Computed values

## monoclinic HfO2 [P2_1/c, no. 14], Pb replacing Hf, charge +1, spin 1/2, about C1 symmetry, nucleus: O with 3 Hf at 2.04 to 2.16 Å, 2.66 Å from the atom with the most spin
HSE06 results
isotropic ¹⁷O HFCC: -10.8 MHz
anisotropic part b of the ¹⁷O hyperfine interaction (A∥ = a_iso + 2b): -11.7 MHz
∫(ρ↑ − ρ↓) dV over the atom's Voronoi cell: 0.068 electrons
s contribution to the site's PAW-sphere spin magnetisation: 0.002 electrons
PAW-sphere p spin population of the atom: 0.061 electrons

## m-ZrO2, complex of Al replacing Zr and Sc replacing Zr, charge -1, spin 1/2, about C1 symmetry, nucleus: O with 1 Al at 1.86 Å and 2 Zr at 2.04 to 2.16 Å, 2.66 Å from the atom with the most spin
PBEsol on HSE06 geometries results
remark: this charge is never the stable one
isotropic ¹⁷O HFCC: -6.30 MHz
anisotropic part b of the ¹⁷O hyperfine interaction (A∥ = a_iso + 2b): -11.7 MHz
oxygen-17 quadrupole coupling constant (QCC): -0.84 MHz
∫(ρ↑ − ρ↓) dV over the atom's Voronoi cell: 0.074 electrons